2H-aluminum nitride, Mg on the Al site complexed with Mg on the Al site, 0 charge state, spin-1, near-Cs symmetry; PBEsol on HSE06 geometries; sum of Al atomic spin populations: 0.03 electrons; sum of Mg atomic spin populations: 0.05 electrons; sum of N atomic spin populations: 1.92 electrons
alpha-Al2O3 in R-3c, Ga on Al's site next to interstitial Cu, charge +2, spin 1/2, about C1 symmetry; DD-PBE0 on HSE06 geometries; sum of Al atomic spin populations: -0.01 electrons; sum of Cu atomic spin populations: 0.74 electrons; sum of Ga atomic spin populations: 0.00 electrons; sum of O atomic spin populations: 0.26 electrons